Simulation summary

Compound, Symmetry, System, Method, Remark, Result
akimotoite (MgSiO3), -, point defect Co(i), DFT (r2SCAN), -, volume that one added Co atom takes up 17.7 Å³; change of the cell's net moment with one Co atom added 1 μB
Cd7ZnTe8, F-43m, point defect Co(i), r2SCAN+rVV10, with one Cd atom pushed out of its site, volume that one added Co atom takes up 5.0 Å³
zircon-type YAsO4, I41/amd, interstitial Co, DFT (r2SCAN), -, volume that one added Co atom takes up 14.6 Å³
Fe5GeB2, I4/mcm, point defect Co(i), DFT (r2SCAN), -, volume that one added Co atom takes up 14.6 Å³; change of the cell's net moment with one Co atom added 1.07 μB